Simulation summary

Q: What does HSE06 (partly with r2SCAN force constants) + T-matrix and Boltzmann transport give for As on Ga's site in wurtzite GaN [P63mc] (neutral, averaged over directions) (remark: the same calculation in r2SCAN missed its lab check)?
A: The lattice heat conductivity for 1 × 10¹⁷ defects per cubic centimetre at 300 K is 238 W/(m·K), the lattice thermal conductivity κL (300 K, 1e18 defects/cm³) is 234 W/(m·K), the phonon contribution to the thermal conductivity at 300 K with 1 × 10¹⁹ defects per cm³ is 204 W/(m·K), the lattice heat conductivity for 1 × 10²⁰ defects per cubic centimetre at 300 K is 117 W/(m·K) and the 300 K lattice thermal conductivity at a defect density of 1E21 cm-3 is 47.0 W/(m·K).

Q: What does r2SCAN + T-matrix and Boltzmann transport give for carbon replacing aluminum in wurtzite AlN (charge state +1, free-carrier scattering neglected, defect concentration 1 × 10²⁰ cm⁻³, directionally averaged) (remark: this method missed its lab check on dopants that give free carriers)?
A: The κ_lat at 300 K with the defects modeled as pure mass disorder is 300 W/(m·K).

Task: estimate the PBEsol (partly with r2SCAN force constants) + T-matrix and Boltzmann transport result for sulfur replacing carbon in 3C-SiC (q = +2, defect density 1×10²⁰ cm⁻³, without phonon-carrier scattering) (remark: the same calculation in r2SCAN missed its lab check on dopants that give free carriers; the defect's scattering is probably a little low; may not be converged in the phonon mesh).
Answer: lattice thermal conductivity κL at 300 K for a boundary mean free path of 20 nm 30.5 W/(m·K), lattice thermal conductivity κL at 300 K for a boundary mean free path of 100 nm 71.7 W/(m·K) and lattice thermal conductivity κL at 300 K for a boundary mean free path of 1000 nm 147 W/(m·K)

Task: estimate the PBEsol (partly with r2SCAN force constants) + T-matrix and Boltzmann transport result for silicon replacing phosphorus in zinc-blende GaP (q = -1, defect density 1×10²⁰ cm⁻³, without phonon-carrier scattering) (remark: the same calculation in r2SCAN missed its lab check on dopants that give free carriers).
Answer: κ_lat at 300 K with the defects modeled as pure mass disorder 96.7 W/(m·K)

Task: estimate the r2SCAN + T-matrix and Boltzmann transport result for an arsenic substitutional in cubic C [#227] (defect charge +1, carrier-phonon scattering not included) (remark: this method missed its lab check on dopants that give free carriers; rough, as it's largely extrapolated to long waves).
Answer: 300 K lattice thermal conductivity at a defect density of 1E21 cm-3 171 W/(m·K)

Task: estimate the r2SCAN + T-matrix and Boltzmann transport result for scandium replacing magnesium in rock-salt MgO (defect charge +1, carrier-phonon scattering not included) (remark: this method missed its lab check on dopants that give free carriers; the defect's scattering is probably a little low).
Answer: lattice heat conductivity for 1 × 10¹⁷ defects per cubic centimetre at 300 K 53.8 W/(m·K), lattice thermal conductivity κL (300 K, 1e18 defects/cm³) 53.7 W/(m·K), phonon contribution to the thermal conductivity at 300 K with 1 × 10¹⁹ defects per cm³ 53.1 W/(m·K), lattice heat conductivity for 1 × 10²⁰ defects per cubic centimetre at 300 K 48.5 W/(m·K) and 300 K lattice thermal conductivity at a defect density of 1E21 cm-3 33.1 W/(m·K)

Q: What does PBEsol (partly with r2SCAN force constants) + T-matrix and Boltzmann transport give for phosphorus replacing oxygen in corundum-type Ga2O3 (q = -1, defect density 1×10²⁰ cm⁻³, without phonon-carrier scattering) (remark: the same calculation in r2SCAN missed its lab check on dopants that give free carriers; the defect's scattering is probably a little low)?
A: The lattice thermal conductivity perpendicular to the c axis at 300 K is 11.9 W/(m·K) and the lattice thermal conductivity along the c axis at 300 K is 12.5 W/(m·K).

Task: estimate the HSE06 (partly with r2SCAN force constants) + T-matrix and Boltzmann transport result for carbon replacing aluminum in sapphire (Al2O3) (orientationally averaged, 1×10²⁰ cm⁻³ defects in the +1 charge state, C displaced from the lattice site on relaxation, without phonon–carrier scattering) (remark: the same calculation in r2SCAN missed its lab check on dopants that give free carriers; the defect's scattering is probably a little low).
Answer: lattice thermal conductivity at 300 K with defect scattering from force-constant changes only 28.2 W/(m·K)

Task: estimate the HSE06 (partly with r2SCAN force constants) + T-matrix and Boltzmann transport result for Pt on Zn's site in ZnInGaO4 [R3m] (ordered model, charge +2, 2 unpaired electrons, no free-carrier scattering, 1e20 defects/cm³, averaged over directions) (remark: the same calculation in r2SCAN missed its lab check on dopants that give free carriers; leaves out scattering by the defect's spin or reorientation; the real, disordered material conducts heat much less well).
Answer: κ_lat at 300 K with the defects modeled as pure mass disorder 19.2 W/(m·K)

Q: What does r2SCAN + T-matrix and Boltzmann transport give for S on As's site in cubic BAs [F-43m] (charge +1, no free-carrier scattering) (remark: this method missed its lab check on dopants that give free carriers)?
A: The lattice heat conductivity for 1 × 10¹⁷ defects per cubic centimetre at 300 K is 1440 W/(m·K), the lattice thermal conductivity κL (300 K, 1e18 defects/cm³) is 1310 W/(m·K), the phonon contribution to the thermal conductivity at 300 K with 1 × 10¹⁹ defects per cm³ is 774 W/(m·K), the lattice heat conductivity for 1 × 10²⁰ defects per cubic centimetre at 300 K is 255 W/(m·K) and the 300 K lattice thermal conductivity at a defect density of 1E21 cm-3 is 94.3 W/(m·K).

Q: What does HSE06 (partly with r2SCAN force constants) + T-matrix and Boltzmann transport give for indium replacing germanium in zinc-blende GeSi (ordered model, q = -1, n_def = 1×10²⁰ cm⁻³, without phonon-carrier scattering) (remark: the same calculation in r2SCAN missed its lab check on dopants that give free carriers; the real, disordered material conducts heat much less well)?
A: The κ_lat at 300 K with the defects modeled as pure mass disorder is 89.6 W/(m·K) and the lattice thermal conductivity at 300 K with defect scattering from force-constant changes only is 90.5 W/(m·K).

Task: estimate the HSE06 (partly with r2SCAN force constants) + T-matrix and Boltzmann transport result for Br on Si's site in diamond cubic Si [Fd-3m] (charge +1, no free-carrier scattering) (remark: the same calculation in r2SCAN missed its lab check on dopants that give free carriers; rough, as it's largely extrapolated to long waves; rough, as its electronic state depends on the k-points).
Answer: 300 K lattice thermal conductivity at a defect density of 1E21 cm-3 21.1 W/(m·K)

Task: estimate the PBEsol (partly with r2SCAN force constants) + T-matrix and Boltzmann transport result for an aluminum interstitial in bixbyite In2O3 (q = +3, defect density 1×10²⁰ cm⁻³, without phonon-carrier scattering) (remark: the same calculation in r2SCAN missed its lab check on dopants that give free carriers; the defect's scattering is probably a little low).
Answer: LTC at 300 K with the defect modelled as massless and altering only the interatomic force constants 8.31 W/(m·K)

Task: estimate the HSE06 (partly with r2SCAN force constants) + T-matrix and Boltzmann transport result for a copper interstitial in zinc-blende BP (defect charge +1, carrier-phonon scattering not included) (remark: the same calculation in r2SCAN missed its lab check on dopants that give free carriers).
Answer: lattice heat conductivity for 1 × 10¹⁷ defects per cubic centimetre at 300 K 529 W/(m·K), lattice thermal conductivity κL (300 K, 1e18 defects/cm³) 496 W/(m·K), phonon contribution to the thermal conductivity at 300 K with 1 × 10¹⁹ defects per cm³ 390 W/(m·K), lattice heat conductivity for 1 × 10²⁰ defects per cubic centimetre at 300 K 197 W/(m·K) and 300 K lattice thermal conductivity at a defect density of 1E21 cm-3 62.1 W/(m·K)

Q: What does PBEsol (partly with r2SCAN force constants) + T-matrix and Boltzmann transport give for As on Sb's site in AlSb [F-43m] (neutral) (remark: the same calculation in r2SCAN missed its lab check)?
A: The lattice heat conductivity for 1 × 10¹⁷ defects per cubic centimetre at 300 K is 40.7 W/(m·K), the lattice thermal conductivity κL (300 K, 1e18 defects/cm³) is 40.6 W/(m·K), the phonon contribution to the thermal conductivity at 300 K with 1 × 10¹⁹ defects per cm³ is 39.0 W/(m·K), the lattice heat conductivity for 1 × 10²⁰ defects per cubic centimetre at 300 K is 31.0 W/(m·K) and the 300 K lattice thermal conductivity at a defect density of 1E21 cm-3 is 15.9 W/(m·K).

Q: What does HSE06 (partly with r2SCAN force constants) + T-matrix and Boltzmann transport give for La on Hf's site in monoclinic HfO2 [P21/c] (charge -1, no free-carrier scattering, 1e20 defects/cm³, axes a < b < c) (remark: the same calculation in r2SCAN missed its lab check on dopants that give free carriers; the defect's scattering is probably a little low; the host's anharmonic force constants fit less well than usual)?
A: The κL along a at 300 K is 11.2 W/(m·K), the phonon thermal conductivity in the b direction at 300 K is 12.0 W/(m·K) and the lattice thermal conductivity κL along c* at 300 K is 9.48 W/(m·K).

Q: What does HSE06 (partly with r2SCAN force constants) + T-matrix and Boltzmann transport give for sulfur replacing nitrogen in β-Si3N4 (+1 charged defects on the threefold-axis N site (2c), 1×10^20 per cm³, phonon scattering by free carriers not included, mean over crystal directions) (remark: the same calculation in r2SCAN missed its lab check on dopants that give free carriers; the defect's scattering is probably a little low; this method makes the pure crystal's conductivity far too high)?
A: The lattice thermal conductivity κL at 300 K for a boundary mean free path of 20 nm is 19.9 W/(m·K), the lattice thermal conductivity κL at 300 K for a boundary mean free path of 100 nm is 42.1 W/(m·K) and the lattice thermal conductivity κL at 300 K for a boundary mean free path of 1000 nm is 79.9 W/(m·K).

Task: estimate the r2SCAN + T-matrix and Boltzmann transport result for C on B's site in BN [F-43m] (charge -1, C relaxed off the site, no free-carrier scattering, 1e20 defects/cm³) (remark: this method missed its lab check on dopants that give free carriers; the defect's scattering is probably a little low).
Answer: lattice thermal conductivity at 300 K with defect scattering from force-constant changes only 464 W/(m·K)

Q: What does PBEsol (partly with r2SCAN force constants) + T-matrix and Boltzmann transport give for phosphorus replacing beryllium in bromellite (BeO) (q = +3, w/o free-carrier scattering, directional avg.) (remark: the same calculation in r2SCAN missed its lab check on dopants that give free carriers; the defect's scattering is probably a little low; from a small supercell, whose images affect the defect strongly; the force constants are rough)?
A: The lattice heat conductivity for 1 × 10¹⁷ defects per cubic centimetre at 300 K is 370 W/(m·K), the lattice thermal conductivity κL (300 K, 1e18 defects/cm³) is 363 W/(m·K), the phonon contribution to the thermal conductivity at 300 K with 1 × 10¹⁹ defects per cm³ is 305 W/(m·K), the lattice heat conductivity for 1 × 10²⁰ defects per cubic centimetre at 300 K is 151 W/(m·K) and the 300 K lattice thermal conductivity at a defect density of 1E21 cm-3 is 56.6 W/(m·K).

Q: What does HSE06 (partly with r2SCAN force constants) + T-matrix and Boltzmann transport give for arsenic replacing phosphorus in zinc-blende InP (defect conc. 1E20/cm³, charge 0) (remark: the same calculation in r2SCAN missed its lab check)?
A: The κ_lat at 300 K with the defects modeled as pure mass disorder is 54.0 W/(m·K) and the lattice thermal conductivity at 300 K with defect scattering from force-constant changes only is 67.8 W/(m·K).